crystal  symmetry  case  theory  remark  result
LaAu2AgGa2  P-3m1  -  GGA-PBEsol  without LO-TO splitting  highest zone-center phonon frequency 184 cm-1
ScNb2Al  P4/mmm  -  HSE  doubtful: the average over energy may be far from the value at the Fermi level itself, and can even change the other way  density of states within about 0.2 eV of the Fermi level 0.522 states/eV per atom
3R-NbS2  -  ε_biax = +0.5% in the (0001) plane  GFN1-xTB (tight binding)  doubtful: it relaxed to a cell whose proportions differ from the given one's by over 8%  volume 16.1 Å³/atom
Tc2As3P5  P1  -  PET-OMat-S (machine-learned potential)  -  formation energy -0.25 eV/atom